DFT results

Q: What does DFT (PBEsol) give for Ti2Ir6B in Fm-3m?
A: The density of states within about 0.4 eV of the Fermi level is 0.380 states/eV per atom.

Task: estimate the hybrid DFT (HSE06) result for lead replacing niobium (Pb_Nb) in Cr3Si-type Nb3Pt (x_Pb = 4.17%).
Answer: density of states within about 0.4 eV of the Fermi level 0.714 states/eV per atom

Task: estimate the rev-vdW-DF2 result for 3R-TaSe2.
Answer: density of states within about 0.4 eV of the Fermi level 0.669 states/eV per atom

Task: estimate the HSE12s result for Sc4BBrCl4 in C2/m, no. 12.
Answer: density of states within about 0.4 eV of the Fermi level 0.306 states/eV per atom

Task: estimate the DFT (r2SCAN) result for Cd substituting for Ti in Ti2AlC MAX phase in P63/mmc (1 in 16).
Answer: density of states within about 0.4 eV of the Fermi level 0.433 states/eV per atom

Q: What does DFT (PBEsol) give for manganese replacing tungsten (Mn_W) in W2B in I4/mcm, no. 140 (x_Mn = 25%)?
A: The density of states within about 0.4 eV of the Fermi level is 0.585 states/eV per atom, the spin polarisation near the Fermi level is -7.74 %, the net spin moment of the cell is 1.425 μB and the largest spin moment on one atom is 1.413 μB.

Task: estimate the r2SCAN+rVV10 result for CaZn4Si3 in P4/mmm.
Answer: density of states within about 0.4 eV of the Fermi level 0.172 states/eV per atom

Task: estimate the DFT (r2SCAN) result for a neutral arsenic-on-manganese antisite (As_Mn) in ZnMnAsO in P4/nmm, no. 129 (32-atom supercell).
Answer: density of states within about 0.4 eV of the Fermi level 0.278 states/eV per atom, spin polarisation near the Fermi level 16.45 %, net spin moment of the cell 5.402 μB and largest spin moment on one atom 4.135 μB